crystal, system, functional, remark, result
"initially bare cubic TaN(100), then modified (added Cl: 7.8 per nm²)", "recoil ejection of Cl from the surface, kick along the outward normal to the Cl atom, which has 1 Cl-Ta bond to the surface and is outermost, 0.77 nm² cell at 0 K", r2SCAN molecular dynamics, not checked against measurements; r2SCAN probably overstates the slab's magnetism, outward kinetic energy left to the Cl once it has escaped (estimated after a recoil of 4.227 eV) 0.22 eV; outward kinetic energy left to the Cl once it has escaped (estimated after a recoil of 6.153 eV) 2.03 eV
initially clean asymmetric-dimer Ge(100)-p(2×2) with Cl added to a coverage of 3.1 × 10¹⁴ atoms/cm², "recoil ejection of Cl from the surface, Cl knocked outward at 0° to the surface normal, no atom higher, 1 Cl-Ge bond to the substrate, 1.28 nm² supercell at 0 K", r2SCAN molecular dynamics, not checked against measurements, outward kinetic energy left to the Cl once it has escaped (estimated after a recoil of 4.041 eV) 0.12 eV; outward kinetic energy left to the Cl once it has escaped (estimated after a recoil of 5.304 eV) 1.51 eV